{"compound": "PbS2Sn", "space_group": "No. 1", "system": "Ge_Sn (site 3 of 3), 1 in 6", "lab value": "undoped PbS2Sn (Pnma): optical gap 1.05 eV", "method": "B3PW91", "remark": "doubtful", "calculated largest spacing between adjacent energy levels near the Fermi level [eV]": 0.607, "calculated ε(lowest unoccupied) − ε(highest occupied) [eV]": 0.607}